| Formula | Space group | System | Method | Remark | Cell spin magnetic moment [Bohr magnetons] | Largest single-site spin moment (m_max) [Bohr magnetons] |
|---|---|---|---|---|---|---|
| GaAl₃As₄ | No. 160 | neutral As monovacancy (site 6 of 8), 48 atoms/cell | PBEsol | doubtful: the moment doesn't fit the electron count, so bands are partly filled on this k-mesh | 0.756 | 0.092 |